Calculated properties

Q: What does DFT (LDA) give for a (112̄0) slab of Ga₃AsSb₂ (space group P3m1) (8.5 Å film) (remark: doubtful: it includes the strain energy of another functional's geometry)?
A: The surface formation energy is 0.6 J/m2.

Q: What does hybrid DFT (HSE06) give for BaH2 (space group Pnma)?
A: The calculated largest gap near EF is 3.841 eV and the calculated E_LUMO − E_HOMO is 3.841 eV.

Task: estimate the DFT (LDA) result for a (010) slab of Al₆As₄SbP (space group Cm) (18.4 Å film).
Answer: calculated band-gap energy 0.8 eV

Q: What does DFT-PBEsol give for a (010) slab of Hf₂CuAl₃ (space group Cm) (4.3 Å film)?
A: The calculated band-gap energy is 0.0 eV.